DFT-LDA predicts that CaHfNi2 (#123) has a density of states within about 0.4 eV of the Fermi level of 0.632 states/eV per atom.
SOGGA gives ZrPbO4 (#88) (remark: doubtful: it includes the strain energy of another functional's geometry) an energy of formation of -2.16 eV per atom.
HISS gives the (010) surface plane of Al5P3As2 (#8) (d_slab = 5.9 Å) a calculated band gap of 1.27 eV.
BEEF-vdW predicts that a selenium dopant on an iridium site (Se_Ir) in rutile iridium oxide (12.5% Se substitution) has a density of states within about 0.4 eV of the Fermi level of 0.510 states/eV per atom.